Task: estimate the PBEsol result for IrNi5 (space group P-62m) (+0.75% biaxial strain in the (0001) plane).
Answer: magnetic moment 0.7 μB per atom

Q: What does r²SCAN give for y-Y2Si2O7 (ε_biax = -0.5% in the (010) plane)?
A: The total energy per atom referenced to zero strain is 0.461 meV per atom and the average in-plane stress (σxx + σyy)/2 (tensile > 0) is -0.911 GPa.

Q: What does mBJ give for rocksaline WMgN2 (+2% (0001) biaxial strain, out-of-plane dimension fixed)?
A: The mh* (harmonic average over directions) is 0.404 m_e.

Task: estimate the optB88-vdW result for C10H18Br2N4S2Sn (space group P-1, #2) (under uniaxial strain of +2.4% in the [010] direction, other dimensions fixed) (remark: doubtful: the cells may differ in a second way, such as a distortion that only some of them made, so their differences needn't come from the stated change).
Answer: CBM effective mass 4.08 m_e

Q: What does PET-OMat-S (machine-learned potential) give for Y3Rh2PtIn3 (space group P-62m)?
A: The elastic modulus C44 is 42.87 GPa, the VRH Poisson's ratio is 0.366, the longitudinal wave velocity of the polycrystalline aggregate is 3.872 km s⁻¹, the polycrystalline transverse sound velocity is 1.782 km s⁻¹ and the Debye temperature ΘD from the average sound velocity is 214.2 K.

Q: What does PET-OMat-S (machine-learned potential) give for NaLiNb2Te4 (space group P-3m1) (remark: without LO-TO splitting)?
A: The highest phonon wavenumber at q = 0 (without LO–TO splitting) is 263 cm-1.

Task: estimate the GFN1-xTB (tight binding) result for AuRh7 (space group Fm-3m, #225).
Answer: cell volume per atom 15 A^3/atom

Q: What does r2SCAN+D3(BJ) give for Al3BN2Sb2 (space group Pm, #6)?
A: The calculated density is 4.558 g/cc, the mean distance to the closest neighbouring atom is 1.980 angstrom, the length of lattice vector a is 4.982 angstrom, the b is 2.861 angstrom, the lattice constant c is 9.308 angstrom and the lattice parameter β (conventional cell) is 94.02 °.